Computed values

crystal; system; functional; remark; result
reaction HfCp2Cl* → HfCp2* + Cl* on Hf/N-terminated HfN(100); -; r2SCAN+rVV10//rev-vdW-DF2; the same calculation in rev-vdW-DF2 missed its lab check; energy barrier for the surface reaction from the adsorbed initial state 0.52 eV
non-crystalline In–Ga–Zn oxide with [In]:[Ga]:[Zn] = 1:4:1; "O atom (bonded to 1 In, 1 Ga and 2 Zn; to 1 In, 1 Ga and 1 Zn without the defect; 2.27 Å from the defect) at interstitial H (charge -1; as H on metal; nearest metals Ga at 1.7 Å, Ga at 1.8 Å, Ga at 2.6 Å, Zn at 2.7 Å and In at 3.1 Å)"; HSE06 on r2SCAN geometries; "such values missed their lab check; a learned potential made the glass; usually not the lowest form at this charge"; NQCC C_Q for ¹⁷O 3.73 MHz
hydroxylated hexagonal La2O3(0001), with 10.0 OH per nm²; "band of the O-H stretch of weakly hydrogen-bonded OH bonded to three La (the lower in wavenumber of 2 such; one mode per cell) at the reacting site before the step O-H* + MoO2Cl2 → O-MoO2Cl* + HCl, 1.2 nm² cell"; PBEsol; "not checked against measurements; one of several forms of this termination"; infrared band strength per cell for out-of-plane polarisation 4.6 km/mol
amorphous indium gallium oxide with an atomic In:Ga ratio of 1:5; "O atom (bonded to 3 Ga; 2.84 Å from the defect) at an O vacancy (charge +2; the missing O was bonded to 3 Ga; nearest metals Ga at 2.1 Å, Ga at 2.4 Å, Ga at 3.0 Å, Ga at 3.1 Å and Ga at 3.6 Å)"; r2SCAN; "not checked against measurements; a learned potential made the glass; includes a lasting rearrangement of the glass; without the cell's charged background, about 0.2 eV higher per unit of positive charge; with the core hole its sign may differ"; "initial-state contribution to the O 1s binding energy shift from the average over O atoms in the defect-free film 0.36 eV; change in the atom's initial-state O 1s binding energy on introducing the defect 0.03 eV"
glassy GeS2; one NH3 molecule, at one cell's lowest site, centred 1.3 Å from the nearest atom of the undisturbed glass, closest contact N to Ge 1.98 Å, at rest; r2SCAN+rVV10; a learned potential made the glass; "7th largest harmonic wavenumber of the guest species with the host immobilized 880 cm^-1; 8th largest harmonic wavenumber of the guest species with the host immobilized 810 cm^-1; 9th largest harmonic wavenumber of the guest species with the host immobilized 470 cm^-1; 10th largest harmonic wavenumber of the guest species with the host immobilized 300 cm^-1; 11th largest harmonic wavenumber of the guest species with the host immobilized 240 cm^-1; 12th largest harmonic wavenumber of the guest species with the host immobilized 160 cm^-1"
Cl on O's site in amorphous In-Ga oxide (In:Ga = 3:1); at an O site originally bonded to Ga at 1.89 Å, Ga at 1.98 Å, In at 2.15 Å, In at 2.45 Å; HSE06 (relaxed in HSE06); "a learned potential made the glass; not checked against measurements; one site in one model; includes a lasting rearrangement of the glass"; "O-vacancy filling reaction energy vs. ½Cl2 (q_empty = 0, q_filled = +1, EF at CBM, favorable below zero) -2.05 eV; O-vacancy filling reaction energy vs. ½Cl2 (q_empty = +2, q_filled = +1, EF at CBM, favorable below zero) -0.46 eV"
α-Al2O3; Y–Zn complex (YAl–ZnAl), in its lowest form at each charge; HSE06; not checked against measurements; "defect relaxation volume in charge state +1 at EF = E_VBM 19.4 Å^3; Ω_rel for q = +1 with EF at the conduction-band minimum 27.6 Å^3"
bilayer of BiTeBr (Te-Bi-Br from the bottom) midway between AbC AcB and AbC BaC stacking; sites lettered from the bottom, anions in capitals; r2SCAN+rVV10; not checked against measurements; "stacking energy with respect to AbC AcB 16.90 meV per unit cell; vertical distance between the nearest atomic planes of adjacent layers 3.318 angstrom; ΔV (top vacuum − bottom vacuum) -1582.5 mV"
near-interface V_W in a-HfO2/1L WSe2; 3.2 Å into the monolayer WSe2 from interface 1, at a site bonded to 6 Se; HSE06+D3(BJ); "one site in one model; the carrier is trapped on other atoms nearby; not converged with the cell's size; a broken-symmetry spin state; this method missed its lab check"; "ε(-2/-4) − E_VBM (monolayer WSe2) 1.04 eV; (-2/-4) transition level below the conduction band minimum of monolayer WSe2 0.71 eV; thermodynamic charge-state transition energy (-2/-4) measured from the valence band top of amorphous HfO2 3.40 eV; EC − Et (-2/-4, a-HfO2) 2.16 eV"
low quartz (SiO2); S–Sn complex (SO–SnSi), charge -1, spin 1/2, about C1 symmetry; PBEsol on HSE06 geometries; -; "N↑ − N↓ summed over all O atoms 0.34 electrons; N↑ − N↓ summed over all S atoms 0.28 electrons; N↑ − N↓ summed over all Si atoms 0.02 electrons; N↑ − N↓ summed over all Sn atoms 0.36 electrons"
the gas-phase reaction CoCp(CO)2 + SiCl(OSiH3)3 → CoCl(CO)2 + Si(OSiH3)3(cyclo[CHCHCHCHCH]); "second reactant: a molecular model of a chloride; surface modeled: silica"; transition-state theory with Eckart tunneling on PW6B95-D3(BJ)//ωB97X-D3(BJ); "not checked against measurements; needs a change of spin, so may be far slower; another path, which needs no crossing of spins, may set the rate"; "decadic logarithm of the infinite-pressure rate coefficient in cm³ s⁻¹ molecule⁻¹ for the triplet route at 100 °C -33.9; decadic logarithm of the infinite-pressure rate coefficient in cm³ s⁻¹ molecule⁻¹ for the triplet route at 200 °C -30.1; decadic logarithm of the infinite-pressure rate coefficient in cm³ s⁻¹ molecule⁻¹ for the triplet route at 300 °C -27.6; decadic logarithm of the infinite-pressure rate coefficient in cm³ s⁻¹ molecule⁻¹ for the triplet route at 400 °C -25.8"
RhAl-on-RhAl(110) thermal ALD (Al/Rh-terminated starting surface, Rh(CH2CHCH2)(CO)2 pulse, then Al(CH3)3 pulse, then H2 pulse); doses: 10 Pa for 2 s then 100 Pa for 10 s then 100 Pa for 10 s, with 5 s purges; a mean-field microkinetic model on optB88-vdW//rev-vdW-DF2 (worse than guessing on published processes); "this model missed its lab check; the window may not be saturated; the model has no sink for the precursor's carbon, so any that stays limits growth; no sign that the precursor is stable"; ALD process window, max. temperature (50–400 °C scanned) 125 °C